First-principles data

Tl2PbI3Cl [Cm] by GGA-PBEsol => hole effective mass m_h* harmonically averaged over directions 1.030 m_e, VRH shear modulus G 3.03 GPa, Young's modulus (Voigt–Reuss–Hill average) 8.29 GPa, Γ-point frequency of the computational cell's topmost phonon branch 150.9 cm⁻¹, Poisson's ratio (Voigt–Reuss–Hill average) 0.370, polycrystalline longitudinal sound velocity 1.582 km s⁻¹
cadmium metatantalate [C2/m, #12] by GGA-PBEsol => hole effective mass m_h* harmonically averaged over directions 1.136 m_e, VRH shear modulus G 48.98 GPa, Young's modulus (Voigt–Reuss–Hill average) 128.8 GPa, Poisson's ratio (Voigt–Reuss–Hill average) 0.314, polycrystalline longitudinal sound velocity 4.775 km s⁻¹
AcHgO6I [P312, #149] by AM05 => hole effective mass m_h* harmonically averaged over directions 4.396 m_e
Cs2SrMgBi2 [P-4m2, #115] by TASK (remark: doubtful) => hole effective mass m_h* harmonically averaged over directions 1.060 m_e
MgCdZnO3 [P63mc] by r²SCAN => hole effective mass m_h* harmonically averaged over directions 0.946 m_e
NaCd2InS4 [I-42m, #121] by r2SCAN+D4 => hole effective mass m_h* harmonically averaged over directions 0.523 m_e
Mg4SnGeO8 [F-43m] by PBEsol+D3(BJ) (remark: doubtful) => hole effective mass m_h* harmonically averaged over directions 0.835 m_e
CsRbPdH4 [P-4n2] by GGA-PBEsol (remark: doubtful) => hole effective mass m_h* harmonically averaged over directions 8.067 m_e
Rb2CdZn2O4 [C2/m, #12] by mTASK (remark: doubtful) => hole effective mass m_h* harmonically averaged over directions 1.857 m_e
Rb2HgTe [Fm-3m, #225] by GGA-PBEsol => hole effective mass m_h* harmonically averaged over directions 0.619 m_e, VRH shear modulus G 9.02 GPa, Young's modulus (Voigt–Reuss–Hill average) 22.68 GPa, elastic tensor component C11 22.96 GPa, elastic tensor component C12 11.81 GPa
ordered Cs1.5Rb0.5N3Cl [P4, #75] by SCAN+rVV10 (remark: doubtful) => hole effective mass m_h* harmonically averaged over directions 2.532 m_e
InAl2As2Sb [P3m1, #156] by r²SCAN => hole effective mass m_h* harmonically averaged over directions 0.184 m_e
VCdBr4 [C2/m, #12] by r2SCAN+D3(BJ) => hole effective mass m_h* harmonically averaged over directions 2.426 m_e, largest on-site spin moment 2.696 Bohr magnetons
MgSiP2O8 [C2/m, #12] by GGA-PBEsol => hole effective mass m_h* harmonically averaged over directions 1.712 m_e, VRH shear modulus G 79.43 GPa, Young's modulus (Voigt–Reuss–Hill average) 188.1 GPa, Poisson's ratio (Voigt–Reuss–Hill average) 0.184, polycrystalline longitudinal sound velocity 7.844 km s⁻¹
magnesium niobate [Amm2, #38] by PBEsol+U (remark: doubtful) => hole effective mass m_h* harmonically averaged over directions 4.184 m_e
MgZnPtO4 [Imma, #74] by r2SCAN+D3(BJ)-ATM => hole effective mass m_h* harmonically averaged over directions 1.713 m_e
CaHfIrAl [F-43m, #216] by LDA => hole effective mass m_h* harmonically averaged over directions 0.588 m_e, median optical transition energy 2.398 eV
ordered NaCd0.5Zn0.5F3 [Fm-3m, #225] by r²SCAN (remark: doubtful) => hole effective mass m_h* harmonically averaged over directions 1.056 m_e
calcium pyroantimonate [C2/m, #12] by r²SCAN => hole effective mass m_h* harmonically averaged over directions 2.398 m_e
CsCdP [P63/mmc, #194] by r2SCAN+rVV10+SOC => hole effective mass m_h* harmonically averaged over directions 0.145 m_e
Al3PAs2 [I-4m2, #119] by mBJ => hole effective mass m_h* harmonically averaged over directions 0.344 m_e
ZrPt2S2Se4 [Cm, #8] by BEEF-vdW => hole effective mass m_h* harmonically averaged over directions 0.860 m_e
Sr2CN2F2 [P-3m1, #164] by HISS (remark: doubtful) => hole effective mass m_h* harmonically averaged over directions 6.032 m_e
Rb2PI5 [I4mm, #107] by rMGGAC => hole effective mass m_h* harmonically averaged over directions 1.878 m_e
rock-salt TlCl [Fm-3m] by LDA => hole effective mass m_h* harmonically averaged over directions 0.344 m_e, VRH shear modulus G 8.51 GPa, Young's modulus (Voigt–Reuss–Hill average) 23.29 GPa, elastic tensor component C11 66.94 GPa, elastic tensor component C12 10.98 GPa; vs expt.: TlCl (Pm-3m): hole mass 0.98 m_e (along perpendicular to [100], polaron mass, X point, perpendicular to 100, cyclotron resonance), shear modulus 9 GPa, Young's modulus 24 GPa
SbAs3N4O4 [P1, #1] by HSE (remark: doubtful) => hole effective mass m_h* harmonically averaged over directions 2.369 m_e
LiHfPtTl [F-43m, #216] by LAK => hole effective mass m_h* harmonically averaged over directions 0.447 m_e
LaGe2NbO8 [I-4m2, #119] by LDA (remark: doubtful) => hole effective mass m_h* harmonically averaged over directions 0.824 m_e
ordered Mg0.25Cd0.5Hg0.25Te [Amm2, #38] by r²SCAN => hole effective mass m_h* harmonically averaged over directions 0.207 m_e
Pb6HgSTe6 [R3m, #160] by r2SCAN-L => hole effective mass m_h* harmonically averaged over directions 0.434 m_e
Al3PAsSb [C222, #21] by r²SCAN => hole effective mass m_h* harmonically averaged over directions 0.275 m_e
LiCd2GaS4 [I-42m] by r²SCAN => hole effective mass m_h* harmonically averaged over directions 0.527 m_e